{"formula": "5-layer stack of MoS2 in AbA BcB CaC AbA BaB stacking", "case": "stacking order: bottom → top, anions: uppercase", "xc": "rev-vdW-DF2", "remark": "not checked against measurements", "VBM relative to the vacuum level above [eV]": -5.578, "CBM vs. vacuum (top surface) [eV]": -4.667}
{"formula": "a 4-layer stack of InSe in AbbA CaaC BccB CbbC stacking", "case": "sites lettered from the bottom, anions in capitals", "xc": "rev-vdW-DF2 with spin-orbit coupling", "remark": "not checked against measurements", "E_VBM − E_vac (top-side vacuum, k at 0.15 of Γ→K) [eV]": -5.607, "contribution of layer 1 from the bottom to the valence band maximum [%]": 17, "contribution of layer 2 from the bottom to the valence band maximum [%]": 36, "contribution of layer 3 from the bottom to the valence band maximum [%]": 33, "contribution of layer 4 from the bottom to the valence band maximum [%]": 14, "energy of the conduction band bottom at the zone centre with the top-side vacuum level set to zero [eV]": -5.017}
{"formula": "an antiparallel bilayer of GaSe-type AlTe on InSe in AbbA CbbC stacking", "case": "sites lettered from the bottom, anions in capitals, strained to a common lattice", "xc": "LDA", "remark": "not checked against measurements", "VBM relative to the vacuum level above [eV]": -5.318, "CBM vs. vacuum (top surface) [eV]": -4.244}
{"formula": "MoSSe/MoSe2 bilayer (AbA CaC stacking, top layer ordered Se-Mo-S from the interface outward)", "case": "stacking sequence read from the bottom up, capital letters denote anions, lattice-matched by strain", "xc": "rev-vdW-DF2 with spin-orbit coupling", "remark": "not checked against measurements", "VB edge position at Γ relative to E_vac on the upper side [eV]": -6.029, "contribution of layer 1 from the bottom to the valence band maximum [%]": 28, "contribution of layer 2 from the bottom to the valence band maximum [%]": 72, "CBM energy at 0.55 of the distance from Γ to K, referenced to the top-surface vacuum level [eV]": -4.836, "layer-resolved CBM weight (layer 1, numbered bottom to top) [%]": 57, "layer-resolved CBM weight (layer 2, numbered bottom to top) [%]": 42}
{"formula": "a 5-layer stack of WSe2 in AbA CaC AcA CaC AcA stacking", "case": "sites lettered from the bottom, anions in capitals", "xc": "optB86b-vdW", "remark": "not checked against measurements", "VBM relative to the vacuum level above [eV]": -5.052, "CBM vs. vacuum (top surface) [eV]": -3.995}
{"formula": "an α-In2Se3-type monolayer of In2Se3", "case": "at +1% biaxial strain, relaxed from a polar start, fourfold metal below and sixfold above", "xc": "HSE06 on r²SCAN+rVV10 geometries", "remark": "not checked against measurements", "VBM with respect to the top-side vacuum level (at 0.33 of the way from Γ to M) [eV]": -7.013, "energy of the conduction band bottom at the zone centre with the top-side vacuum level set to zero [eV]": -5.495}
{"formula": "an antiparallel bilayer of CdI2-type CaCl2 on InSe in AbbA CbA stacking", "case": "sites lettered from the bottom, anions in capitals, strained to a common lattice", "xc": "rev-vdW-DF2", "remark": "not checked against measurements", "VBM relative to the vacuum level above [eV]": -6.005, "CBM vs. vacuum (top surface) [eV]": -4.549}
{"formula": "a 4-layer stack of BN in Ab Ba Ab Ba stacking", "case": "sites lettered from the bottom, anions in capitals", "xc": "LDA", "remark": "not checked against measurements", "VBM relative to the vacuum level above [eV]": -6.117, "CBM vs. vacuum (top surface) [eV]": -2.008}
{"formula": "bilayer of H-WSTe (S-W-Te from the bottom) on MoSe2 in AbA BcB stacking", "case": "stacking sequence read from the bottom up, capital letters denote anions, lattice-matched by strain", "xc": "rev-vdW-DF2 with spin-orbit coupling", "remark": "not checked against measurements", "VB edge position at Γ relative to E_vac on the upper side [eV]": -3.873, "contribution of layer 1 from the bottom to the valence band maximum [%]": 48, "contribution of layer 2 from the bottom to the valence band maximum [%]": 52, "CBM energy at 0.56 of the distance from Γ to K, referenced to the top-surface vacuum level [eV]": -3.346, "layer-resolved CBM weight (layer 1, numbered bottom to top) [%]": 7, "layer-resolved CBM weight (layer 2, numbered bottom to top) [%]": 93}
{"formula": "4L-MoSe2 (AbA/CaC/AcA/CaC)", "case": "stacking order: bottom → top, anions: uppercase", "xc": "HSE06 on r²SCAN+rVV10 geometries", "remark": "not checked against measurements", "VB edge position at Γ relative to E_vac on the upper side [eV]": -5.446, "contribution of layer 1 from the bottom to the valence band maximum [%]": 14, "contribution of layer 2 from the bottom to the valence band maximum [%]": 43, "contribution of layer 3 from the bottom to the valence band maximum [%]": 36, "contribution of layer 4 from the bottom to the valence band maximum [%]": 8, "CBM energy at 0.56 of the distance from Γ to K, referenced to the top-surface vacuum level [eV]": -3.911}
{"formula": "1T-PtS2 bilayer in the AA (AbC AbC) configuration", "case": "stacking order: bottom → top, anions: uppercase", "xc": "rev-vdW-DF2", "remark": "not checked against measurements", "VBM relative to the vacuum level above [eV]": -5.838, "CBM vs. vacuum (top surface) [eV]": -5.001}
{"formula": "AbC/AcB structure of antiparallel (AP) bilayer HfSe2", "case": "biaxial strain of -4%, stacking sequence read from the bottom up, capital letters denote anions", "xc": "optB86b-vdW", "remark": "not checked against measurements; rough, as the gap is nearly or fully closed", "VBM relative to the vacuum level above [eV]": -5.112, "CBM vs. vacuum (top surface) [eV]": -5.259}
{"formula": "3-layer stack of GaS in AbbA BccB AbbA stacking", "case": "stacking order: bottom → top, anions: uppercase", "xc": "optB86b-vdW", "remark": "not checked against measurements", "VBM relative to the vacuum level above [eV]": -5.962, "CBM vs. vacuum (top surface) [eV]": -4.045}
{"formula": "MoSe2/Ga2Se3 heterobilayer with polar α-In2Se3-type Ga2Se3", "case": "2×2 overlayer on a (√3×√3)R30° polar substrate strained to fit, octahedral side up, substrate P↓ (away from MoSe2)", "xc": "rev-vdW-DF2 with spin-orbit coupling", "remark": "not checked against measurements", "valence band maximum relative to the vacuum above (at K in the supercell's folded zone) [eV]": -5.447, "contribution of layer 1 from the bottom to the valence band maximum [%]": 1, "contribution of layer 2 from the bottom to the valence band maximum [%]": 99, "conduction band minimum at the supercell Γ point relative to the vacuum level above [eV]": -5.074, "layer-resolved CBM weight (layer 1, numbered bottom to top) [%]": 90, "layer-resolved CBM weight (layer 2, numbered bottom to top) [%]": 10}
{"formula": "monolayer GeS in the SnS structure", "case": "biaxial strain ε = +2%, relaxation started from a polar configuration", "xc": "r²SCAN", "remark": "not checked against measurements", "VBM relative to the vacuum level above [eV]": -5.393, "CBM vs. vacuum (top surface) [eV]": -3.236}
{"formula": "single-layer ZrSe2 capped with an oppositely oriented HfSe2 monolayer in the AbC AcB arrangement", "case": "stacking sequence read from the bottom up, capital letters denote anions, lattice-matched by strain", "xc": "rev-vdW-DF2", "remark": "not checked against measurements", "VBM relative to the vacuum level above [eV]": -5.588, "CBM vs. vacuum (top surface) [eV]": -5.242}
{"formula": "SnS2/Ga2S3 heterobilayer with polar α-In2Se3-type Ga2S3", "case": "1×1/1×1 interface, polar sheet strained to commensurability, its P toward SnS2, contact on its CN = 4 side", "xc": "HSE06 on r²SCAN+rVV10 geometries", "remark": "not checked against measurements", "VBM with respect to the top-side vacuum level (at 0.33 of the way from Γ to M) [eV]": -6.028, "contribution of layer 1 from the bottom to the valence band maximum [%]": 100, "contribution of layer 2 from the bottom to the valence band maximum [%]": 0.00, "CB edge position (M point) vs. top vacuum level [eV]": -4.936, "layer-resolved CBM weight (layer 1, numbered bottom to top) [%]": 2, "layer-resolved CBM weight (layer 2, numbered bottom to top) [%]": 98}
{"formula": "parallel bilayer of SnS2 on H-MoTe2 in AbA CaB stacking", "case": "stacking sequence read from the bottom up, capital letters denote anions, lattice-matched by strain", "xc": "LDA", "remark": "not checked against measurements; rough, as the gap is nearly or fully closed", "VBM relative to the vacuum level above [eV]": -5.354, "CBM vs. vacuum (top surface) [eV]": -5.339}
{"formula": "bilayer of WSSe (S-W-Se from the bottom) on MoSSe (Se-Mo-S from the bottom) in AbA BcB stacking", "case": "stacking sequence read from the bottom up, capital letters denote anions, lattice-matched by strain", "xc": "optB86b-vdW", "remark": "not checked against measurements", "VBM relative to the vacuum level above [eV]": -4.784, "CBM vs. vacuum (top surface) [eV]": -3.854}
{"formula": "AbC/AcB structure of antiparallel (AP) bilayer PtSe2", "case": "biaxial strain of -2%, stacking sequence read from the bottom up, capital letters denote anions", "xc": "HSE06 on r²SCAN+rVV10 geometries", "remark": "not checked against measurements", "E_VBM − E_vac (top-side vacuum, k at 0.24 of Γ→K) [eV]": -5.643, "contribution of layer 1 from the bottom to the valence band maximum [%]": 53, "contribution of layer 2 from the bottom to the valence band maximum [%]": 47, "CBM energy at 0.72 of the distance from Γ to K, referenced to the top-surface vacuum level [eV]": -4.262, "layer-resolved CBM weight (layer 1, numbered bottom to top) [%]": 35, "layer-resolved CBM weight (layer 2, numbered bottom to top) [%]": 65}
{"formula": "MoS2/Al2Se3 heterobilayer with polar α-In2Se3-type Al2Se3", "case": "2×2 overlayer on a (√3×√3)R30° polar substrate strained to fit, octahedral side up, substrate P↓ (away from MoS2)", "xc": "r²SCAN+rVV10", "remark": "not checked against measurements", "valence band maximum relative to the vacuum above (at Γ in the supercell's folded zone) [eV]": -6.117, "contribution of layer 1 from the bottom to the valence band maximum [%]": 4, "contribution of layer 2 from the bottom to the valence band maximum [%]": 96, "conduction band minimum relative to the vacuum above (at M in the supercell's folded zone) [eV]": -4.883, "layer-resolved CBM weight (layer 1, numbered bottom to top) [%]": 98, "layer-resolved CBM weight (layer 2, numbered bottom to top) [%]": 2}
{"formula": "a parallel bilayer of CdI2-type ZnCl2 on H-MoTe2 in AbA CaB stacking", "case": "sites lettered from the bottom, anions in capitals, strained to a common lattice", "xc": "LDA", "remark": "not checked against measurements", "VBM relative to the vacuum level above [eV]": -4.977, "CBM vs. vacuum (top surface) [eV]": -3.729}
{"formula": "an NbOI2-type monolayer of NbOBr2", "case": "at +1% biaxial strain, relaxed from a polar start", "xc": "r²SCAN", "remark": "not checked against measurements", "VBM relative to the vacuum level above [eV]": -5.919, "CBM vs. vacuum (top surface) [eV]": -4.748}
{"formula": "monolayer ZrSe2 on a polar monolayer of α-In2Se3-type Ga2Se3", "case": "1×1 on 1×1 cells, the polar layer strained to fit, the polar layer's dipole towards ZrSe2, which lies on its fourfold side", "xc": "rev-vdW-DF2", "remark": "not checked against measurements; rough, as the gap is nearly or fully closed", "VBM relative to the vacuum level above [eV]": -5.372, "CBM vs. vacuum (top surface) [eV]": -5.373}